Task: estimate the DFT-PBEsol result for tetragonal CrRu2O6 (P42/mnm).
Answer: net magnetization 0.00 Bohr magnetons per atom

Q: What does DD-r2SCANH with spin-orbit coupling give for trigonal TlAlAs2O6 (P312)?
A: The energy by which the lowest direct gap exceeds the band gap with the DD-r2SCANH functional is 0.36 eV.

Q: What does DFT-r2SCAN give for Li8B2O7 (P2)?
A: The E_form is -2.17 eV atom⁻¹.

Q: What does DFT-r2SCAN give for hexagonal ThCo5 (P6/mmm)?
A: The magnetisation μ0M is 0.96 T and the abs((N_↑ − N_↓)/(N_↑ + N_↓)) at EF is 72 %.
Experimentally, it has a saturation moment per atom of 0.783 μB (0 K).

Q: What does HSE06 with spin-orbit coupling give for cubic PbThO3 (Pm-3m)?
A: The difference between the direct and fundamental band gaps (HSE06+SOC) is 0.11 eV and the SOC-induced band gap narrowing (HSE06) is 0.97 eV.

Q: What does DFT-HSE06 give for orthorhombic LiAuO2 (Pmna)?
A: The calculated band gap is 2.97 eV.

Q: What does r2SCAN+U with independent particles and r2SCAN+U's gap, where absorption reaches 1 per μm give for rhombohedral CoMnO3 (R-3) (gap: own, wavelength: 589, thickness: 500) (remark: by direct transitions alone, 0.03 eV above the indirect gap)?
A: The photon energy at which the absorption coefficient reaches 1 μm⁻¹ is 1.54 eV.

Q: What does PBE+U give for α-NaMnO2 (C2/m)?
A: The net magnetization is 0.00 Bohr magnetons per atom.

Task: estimate the DFT-PBE result for tetragonal NdTe2 (I4/mmm).
Answer: D_calc 7.07 g/cc, decomposition energy (negative if stable) 36 meV/atom and density of states at the Fermi level 0.21 per eV per atom

Task: estimate the DFT-r2SCAN result for YV6Ge6 (P6/mmm).
Answer: volume 15.3 Å^3/atom

Task: estimate the DFT-r2SCAN result for tetragonal SrFeH8 (I4mm).
Answer: D_calc 3.08 g/cc, decomposition energy (negative if stable) 53 meV/atom and E_coh 2.72 eV atom⁻¹

Task: estimate the DFT-r2SCAN result for hexagonal Re3OsN (P-6m2).
Answer: compression modulus 419 GPa

Task: estimate the DFT-r2SCAN result for KLi2Gd2As3 (R-3m).
Answer: D_calc 5.19 g/cc, decomposition energy (negative if stable) 9 meV/atom and E_coh 3.81 eV atom⁻¹

Task: estimate the r2SCAN+rVV10 result for Be2CrF6 (C2/c).
Answer: max. atomic moment 3.03 Bohr magnetons, magnetisation μ0M 0.00 T and energy change from FM to the most stable non-FM ordering -18 meV per magnetic atom

Task: estimate the DFT-r2SCAN result for TiNi3 (P63/mmc).
Answer: G-modulus 94 GPa and Young's modulus 246 GPa

Task: estimate the DFT-r2SCAN result for rhombohedral RbBiSe2 (R-3m).
Answer: volume 32.3 Å^3/atom

Task: estimate the DFT-r2SCAN result for rhombohedral Li7MgN3 (R-3m).
Answer: volume 9.0 Å^3/atom

Task: estimate the DFT-r2SCAN result for orthorhombic AcNi2Al5 (Immm).
Answer: compression modulus 96 GPa

Q: What does DFT-r2SCAN give for Sc3Si5 (P-62m)?
A: The compression modulus is 102 GPa.

Task: estimate the DFT-r2SCAN result for Li5ReN4 (Pmmn).
Answer: volume 10.7 Å^3/atom

Task: estimate the PBEsol+U+V (U and V by linear response) result for tetragonal Ba3Nb4O12 (P4/mmm) (element: Nb).
Answer: largest magnetic moment on any atom calculated with PBEsol+U+V 0.00 Bohr magnetons

Q: What does DFT-HSE06 give for GeOS (R-3)?
A: The calculated band gap is 4.01 eV.

Q: What does DFT-r2SCAN give for Co3W4N8 (P63/mmc)?
A: The max. atomic moment is 2.08 Bohr magnetons, the magnetisation μ0M is 0.00 T, the abs((N_↑ − N_↓)/(N_↑ + N_↓)) at EF is 0.0 % and the energy change from FM to the most stable non-FM ordering is -14 meV per magnetic atom.

Task: estimate the DFT-HSE06 result for Cs2SbF5 (I4mm).
Answer: calculated direct gap Eg^dir 6.00 eV, D_calc 3.99 g/cc and decomposition energy (negative if stable) 34 meV/atom